| formula | case | method | vertical offset of O above the highest atoms of the clean substrate [Å] | distance between O and the closest Rh atom [Å] | Bader charge on O [e] |
|---|---|---|---|---|---|
| subsurface O_i in Rh(100) | 1.7 O nm⁻², minimum-energy subsurface site no deeper than 2.15 Å | rev-vdW-DF2 | -0.41 | 1.96 | -0.81 |